{"formula": "ScBN2", "sg": "C2/m", "case": "-1% uniaxial strain along [100]", "xc": "DFT (r2SCAN)", "lattice constant a [Å]": 11.04, "lattice constant b [Å]": 2.704, "lattice constant c [Å]": 5.511, "density [g/cm³]": 3.751, "mean distance to the nearest neighbour [Å]": 1.640, "shortest distance from N to its first shell of neighbours [Å]": 1.408}
{"formula": "MnPtCo3Ni3", "sg": "Amm2", "case": "+0.5% biaxial strain in the (010) plane", "xc": "DFT-PBEsol", "lattice constant a [Å]": 3.605, "lattice constant b [Å]": 6.975, "lattice constant c [Å]": 7.239, "density [g/cm³]": 11.00, "mean distance to the nearest neighbour [Å]": 2.480, "shortest distance from Mn to its first shell of neighbours [Å]": 2.480}